Simulation summary

| Compound | Symmetry | Case | Method | Remark | Result |
|---|---|---|---|---|---|
| P1 Sc3 | Pnma, orthorhombic | - | r2SCAN+rVV10//rev-vdW-DF2 | not checked against measurements; counts from a magnetic state of an element, which rev-vdW-DF2 finds nonmagnetic | ΔHf(298 K) from Sc(s) and P(s, black), harmonic approximation -0.916 eV/atom |
| Ge(001)-(2×1), bare except at the reaction site | - | reaction BH* → B* + H* (decomposition of an adsorbed fragment; the group's H moves to a surface Ge atom that is bonded to its site) bridging neighbouring atoms of two dimers in one row (Ge and Ge), 2.56 nm² supercell | r2SCAN+rVV10 | other bonds change too; the surface rearranged as it relaxed | interatomic distance of the newly created H-Ge bond in the reaction product 1.54 Å |
| CH3NH* → CH3* + NH* on Si-terminated PtSi(011) (b < a < c) | - | - | rev-vdW-DF2 | not checked against measurements; the surface itself rearranges | reaction energy E_rxn, non-interacting separate adsorbates -0.01 eV |
| reaction AlH2(N(CH3)3)* → AlH2* + N(CH3)3* on Al-terminated γ-TiAl(110) | - | - | rev-vdW-DF2 | this method puts whole depositions too far uphill | reaction energy E_rxn, non-interacting separate adsorbates 0.06 eV |